otherwise bare Al0.25Ga0.75N(10-10), reaction CH3* + H* → CH4(g) (recombinative desorption) at two bonded surface atoms (Ga-CH3 and N-H), slab model with a 1.29 nm² lateral cell | rev-vdW-DF2//r2SCAN+rVV10 (remark: r2SCAN+rVV10 missed its lab check on barriers; one random arrangement of the alloy) | ΔE‡: 2.34 eV | energy barrier of the reverse surface reaction, from adsorbed products: 1.01 eV
a-In–Ga–Zn–O with cation ratio In:Ga:Zn = 1:1:4, H atom (neighbours Ga at 1.74 Å (which has 4 O), Zn at 1.77 Å (3 O); nearest O at 2.52 and 2.77 Å) at an O vacancy holding one H (charge +1; as H on metal; the missing O was bonded to 1 In, 1 Ga and 2 Zn; nearest metals Ga at 1.9 Å, Zn at 2.0 Å, In at 2.5 Å, Zn at 2.6 Å and Zn at 3.3 Å) | LAK on r2SCAN geometries (remark: such values missed their lab check, which had only other elements; a learned potential made the glass) | ²H QCC (C_Q): 0.046 MHz | electric-field-gradient (EFG) asymmetry η: 0.67
cubic diamond (C), C interstitial, charge +1, spin 1/2, about D2 symmetry, nucleus: C with 4 C at 1.52 to 1.55 Å, 2.45 Å from the atom with the most spin, mean of 4 alike | HSE06 | isotropic ¹³C hyperfine coupling constant: 4.63 MHz | b(¹³C) (where A∥ = a + 2b): 0.78 MHz | Voronoi atomic spin population ρ: 0.001 electrons | s-orbital spin population in the atom's PAW sphere: 0.001 electrons
As dangling bond (backed by one Al, one Ga and one In) near the interface of Al2O3 on As-terminated In0.5Ga0.5As(001), 1.0 Å into the In0.5Ga0.5As from interface 2, the lower As-terminated (001) face of In0.5Ga0.5As against Al2O3, total charge 0, reaction: As• + NH3 → As-NH2 + H | r2SCAN+rVV10 (remark: one path at one site in one model; the bonds that change differ from those named; the released atom ends up bonded, not free; not checked against measurements) | E_a (forward): 0.98 eV | backward barrier: 1.33 eV | energy difference between final and initial states, E_f − E_i: -0.34 eV
fluorinated m-HfO2(-111) slab with 18.3 F atoms per nm² of surface, surface Hf atom (bonded to 3 O and 4 F, and to F of the adsorbate; 2.2 Å below the adsorbate-free surface's top heavy atom) beside reacted F2 (split into 2 × F (on Hf)), at a coverage of 0.76/nm² | r2SCAN ΔSCF on r2SCAN+rVV10 geometries (remark: its lab check passed, but had no case like this; the surface is metastable, as it has a lower form; other products may be lower; less sure for a transition metal in a compound) | Hf 4f7/2 core-level shift with respect to the substrate line: 1.23 eV | initial-state part of BE(Hf 4f7/2) − BE(substrate Hf 4f7/2): 0.97 eV | final-state (screening) contribution to the Hf 4f7/2 binding energy shift from the substrate line: 0.26 eV
gaseous H2S, name: hydrogen sulfide | ωB97M-V//ωB97X-D3(BJ) | S 3p character of the vertically ionized orbital: 100 % | r_rms (ionized orbital, vertical ionization): 1.2 Å
clean Cu(111) surface, reaction HfCl4 → HfCl3* + Cl* at a full inhibitor layer of 1,2,4-triazole (bound by triazole → C2H2N3* + ½ H2; 5.4 per nm²), less one molecule per cell,, 1.48 nm² of surface per supercell | r2SCAN+rVV10 (remark: the inhibitors move aside, over an unknown barrier) | Bader charge of the reacting Cu atom at the transition state: 0.13 e | Bader charge of the reacting Hf atom at the transition state: 2.49 e | Bader charge of the reacting Cl atom at the transition state: -0.63 e
HNEtMe adsorbed on bare CoSi2(111), ending in a Si-Co-Si trilayer, adsorbed as the whole molecule, 0.91 per square nanometre | r2SCAN+rVV10 | net charge of the adsorbed species by Bader partitioning: -0.02 e | change in work function on adsorption (ΔΦ): -1.37 eV
clean Rh(111) surface, surface Rh atom (bonded to 9 Rh, and to 2 C of the adsorbate; 0.2 Å above the adsorbate-free surface's top heavy atom; one of 2 alike) beside intact adsorbed MgCp2, at a coverage of 1.01/nm² | r2SCAN+rVV10 (remark: partly dissociated, with a bond stretched by over 18%; at best metastable, as a reacted form is lower) | shortest Rh–Rh bond length: 2.65 Å | longest Rh–Rh bond length: 2.78 Å | shortest Rh–C bond length to the adsorbate: 2.24 Å | longest surface–adsorbate Rh–C bond: 2.51 Å
a-In–Ga–Zn–O with cation ratio In:Ga:Zn = 3:2:1, In atom (with a share of the trapped electrons; neighbours O at 2.20, 2.22, 2.23, 2.41 and 2.61 Å; nearest metal Ga at 2.82 Å; 6.3 Å from the defect) at an O vacancy holding one H (charge -1; as H on metal; the missing O was bonded to 3 In and 1 Ga; nearest metals Ga at 2.0 Å, In at 2.3 Å, In at 2.3 Å, In at 2.8 Å and Zn at 3.5 Å) | r2SCAN (remark: such values missed their lab check, which had only other elements; a learned potential made the glass; it may ionize in a larger cell; metals trap two of the electrons, and in HSE06 such forms are almost never as stable as charge +1; includes a lasting rearrangement of the glass) | ¹¹⁵In quadrupole coupling C_Q (eQV_zz/h): 226 MHz | electric-field-gradient (EFG) asymmetry η: 0.75
gas-phase reaction Ru(PhEt)(cod) → Ru(cod) + PhEt, PhEt: ethylbenzene, cod: 1,5-cyclooctadiene | a collision-limit estimate on ωB97M-V//PBE0-D3(BJ) (remark: not checked against measurements; unsure, as CCSD(T) disagrees) | log10(k∞,max/s⁻¹) at 200 °C: -8.1 | log10(k∞,max/s⁻¹) at 300 °C: -3.1 | log10(k∞,max/s⁻¹) at 400 °C: 0.3
a-In-Ga-O (cation ratio In:Ga = 1:5), Ga atom (bonded to 5 O; 3.91 Å from the defect) at an O vacancy holding one H (charge +1; as H on metal; the missing O was bonded to 3 Ga; nearest metals Ga at 1.8 Å, Ga at 1.8 Å, Ga at 2.2 Å, Ga at 3.5 Å and Ga at 3.9 Å) | HSE06 on r2SCAN geometries (remark: such values missed their lab check; a learned potential made the glass) | ⁷¹Ga QCC (C_Q): -10.0 MHz
pristine TiN (100) facet, O atom (bonded to H and C, and to Ti of the surface; donating an H bond to O) of intact adsorbed acetylacetone (enol), at a coverage of 0.86/nm² | PBEsol ΔSCF on r2SCAN+rVV10 geometries (remark: its lab check passed, but had no case like this) | E_B(O 1s) (E_F = 0, calibrated to one experimental line): 532.73 eV
P21/c Hf0.5Zr0.5O2 co-doped with 3.12% La and 3.12% Gd on the cation sublattice, charge-compensated by vacancies on 1.56% of O sites, σ = 0, single SQS configuration, Hf15Zr15LaGdO63 | HSE06 (remark: not checked against measurements; 4f levels left out) | computed VBM–CBM gap (counting any defect levels): 5.15 eV
thermal ALD of TiAl on Al-terminated γ-TiAl(110) from Ti(N(CH3)2)3Cp, then Al(CH3)2Cl, then H2, doses: 10 Pa for 2 s then 100 Pa for 10 s then 100 Pa for 10 s, with 5 s purges | a mean-field microkinetic model on rev-vdW-DF2 (worse than guessing on published processes) (remark: this model missed its lab check; the model has no sink for the precursor's carbon, so any that stays limits growth; no growth of TiAl, with solid C favoured; that may be false, as this functional puts deposition too far uphill; the co-reactant alone keeps depositing its own metal; not yet steady) | net Al growth per cycle at 300 °C: 0.66 atoms/nm² | net Ti growth per cycle at 300 °C: 0.00 atoms/nm²
dissociative electron attachment to gas-phase CHF2I yielding CHFI⁻ + F | r2SCAN-D4//ωB97X-D3(BJ) (remark: not checked against measurements) | thermochemical threshold at 0 K: 3.42 eV
(Sb, N) co-doped anatase TiO2 (2 Sb_Ti + 2 N_O in 8 f.u.), energetically preferred among sampled configurations, mechanically free | r2SCAN+rVV10 (remark: this method missed its lab check; these methods wrongly put other TiO2 phases below rutile) | ΔE vs. rutile: 64.6 meV per formula unit
CuAl2 (No. 140), Al_Cu–V_Cu defect complex | RPBE (remark: the same calculation in r2SCAN missed its lab check on diffusion in compounds) | effective energy of formation of the defect at 300 °C, stoichiometric crystal: 1.30 eV
AlHMe2 adsorbed on Si(100)-(2×1), with one H on each dimer atom, coverage 0.85 per nm², intact | RPBE-D3//r2SCAN+rVV10 (remark: not checked against measurements; counts from the monomer, though the vapour can be largely dimers; at best metastable, as a reacted form is lower in r2SCAN+rVV10) | adsorption energy E_ads (negative = exothermic): -0.57 eV
wurtzite GaN with Gd on 4.17% of the cation sites, stress-free, one quasi-random Ga46Gd2N48 cell, uniform polarization reversal through the layered hexagonal structure | LDA (remark: not checked against measurements) | transition-state energy for polarization switching, relative to the initial polar state: 451.7 meV per formula unit | E_reversed − E_initial (dopants fixed in place): 0.0 meV per formula unit
solid Cr(CO)6, molecular crystal, space group Pnma, 4 formula units per primitive cell | PBE0-D4//rev-vdW-DF2 (remark: the same calculation in rev-vdW-DF2 missed its lab check on differences between like compounds) | static-lattice sublimation energy: 74.7 kJ mol⁻¹ | enthalpy change on sublimation at 298 K: 69.9 kJ mol⁻¹ | DFT-D4 dispersion term in the electronic sublimation energy: 76.6 kJ mol⁻¹
the gas-phase reaction NiCp2 → NiCp + Cp | a collision-limit estimate on CCSD(T)//PBE0-D3(BJ) with Lindemann falloff (remark: not checked against measurements) | log10 of the upper-bound first-order rate constant (s⁻¹) at 300 °C under 100 Pa of N2: -13.5
H at an interstitial site in amorphous InGaZnO4 formed by cooling at 3 K/ps, site average | DD-PBE0 + transition-state theory with r2SCAN prefactors (remark: a learned potential made the glass; not checked against measurements; only 11 of 32 sites gave a value; in r2SCAN it would probably ionise first at some sites; a larger cell would probably lower r2SCAN's barrier at most sites) | log10 rate constant (s⁻¹) at 100 °C for transfer of H from metal to oxygen forming OH, lowest-barrier path, charge state -1: -1.8 | log10 rate constant (s⁻¹) at 250 °C for transfer of H from metal to oxygen forming OH, lowest-barrier path, charge state -1: 2.5 | log10 rate constant (s⁻¹) at 400 °C for transfer of H from metal to oxygen forming OH, lowest-barrier path, charge state -1: 4.9
reaction chd* → cyclo[CH2CHCHCHCHCH]* + H* on Mo/N-terminated β-Mo2N(001), chd: 1,3-cyclohexadiene | optB88-vdW//rev-vdW-DF2 (remark: the same calculation in rev-vdW-DF2 missed its lab check) | forward barrier E_a,fwd, referenced to the adsorbed reactant: 0.62 eV | TS energy vs. gas-phase reactant: -2.03 eV
the reaction CH3C(C)C(CH2)CH3* + O* → CH3C(C)C(CH)CH3* + OH* on Ru(0001) | harmonic transition-state theory on RPBE//rev-vdW-DF2 | common logarithm of the rate constant of the forward reaction in s⁻¹ per site, at 200 °C and unit coverages: -0.8 | common logarithm of the rate constant of the forward reaction in s⁻¹ per site, at 300 °C and unit coverages: 1.8 | common logarithm of the rate constant of the forward reaction in s⁻¹ per site, at 400 °C and unit coverages: 3.5 | log10 k_b (s⁻¹ per site, unit coverages) at 300 °C: 2.1
elementary step SiBr2(CH3)2* + * → SiBr(CH3)2* + Br* on W(110) | harmonic transition-state theory on RPBE//rev-vdW-DF2 (remark: the barrier may be too low, as DFT didn't follow the whole path) | log10 k_b (s⁻¹ per site, unit coverages) at 300 °C: 11.7 | base-10 logarithm of the reactive sticking coefficient at 300 °C: -10.1
rutile TiO2 with 2 Ga for Ti and 1 Mo for Ti in 8 formula units, lowest arrangement found, stress-free, space group Imm2 | r2SCAN+rVV10 (remark: not checked against measurements) | maximum oxygen offset with respect to its site in the ideal structure: 0.05 Å
Si3H8* dissociation to SiH3SiHSiH3* + H* on the CoSi(100) surface exposing both Co and Si | rev-vdW-DF2 (remark: not checked against measurements; an adsorbate has partly split) | reaction energy with each species adsorbed separately: -0.41 eV
a-In-Zn-O (cation ratio In:Zn = 5:1), O atom (bonded to 3 In and 1 Zn at 2.10 to 2.46 Å), quenched, defect-free, sample ID 2 | r2SCAN with semicore states (remark: such values missed their lab check; a learned potential made the glass) | C_Q (e²qQ/h) of ¹⁷O: 2.41 MHz
bare Co(0001), reaction HfCl4 → HfCl3* + Cl*, 0.84 nm² cell | r2SCAN+rVV10 (remark: this method missed its lab check on barriers) | activation energy from the adsorbed state: 0.13 eV | saddle-point energy relative to the isolated reactants: -2.07 eV
B3 AlSb | HSE06 | radial distance R of the 4 nearest Sb atoms from Al: 2.66 Å | Al–Sb bond-stretching stiffness for each of the 4 Sb atoms closest to Al: 5.2 eV/Å²
monoclinic (P21/c) HfO2 with B on 6.25% of the cation sites and compensating vacancies on 1.56% of the O sites, stress-free, one quasi-random Hf30B2O63 cell | LDA (remark: not checked against measurements) | total energy difference with respect to the polar Pca2_1 polymorph: -50.5 meV per formula unit